First-principles data

Calculations on La4 O1 S1 Se4 (Amm2) with HSE06 hybrid DFT yield a calculated Eg of 1.16 eV. Calculations on a two-dimensional structure of Ge1 Te6 Ti1 (C2/m) (1-layer) with HSE06+D3(BJ) yield an electron affinity χ of 4.18 eV. With HSE06 hybrid DFT, we obtain for the Ca3 Co4 Ga2(110) surface (C2/m) (t_film = 7.6 Å) (remark: doubtful: it includes the strain energy of another functional's geometry) a γ_surf of 0.98 J m-2. Calculations on a neutral Ga vacancy in Sc4Rh2PtGa (R-3m) (32-atom cell) with r2SCAN meta-GGA yield a mean density of states in a window of roughly ±0.4 eV centred on EF of 0.511 states/eV per atom. Calculations on the point defect Fe_{S}⁰ in Fe1 Ni2 S4 (I41/amd) (supercell size: 28 atoms, reference: pure elements) with GGA-PBEsol yield an E_form of 3.27 eV. With r2SCAN meta-GGA, we obtain for Cu2 Sc2 Sn1 (Cmmm) a V/N of 18.2 Å³/atom. Calculations on the stannite Cu2CdSiTe4(100) surface (t_film = 15.2 Å) with PET-MAD-S 1.6 (machine-learned potential) yield a γ_surf of 0.63 J m-2. Calculations on the point defect Nb_{Ti} in Mo1 Si1 Ti1 (P31m) (on 1 of 9 sublattice sites) with r²SCAN+SOC yield a substitutional energy of 0.09 eV.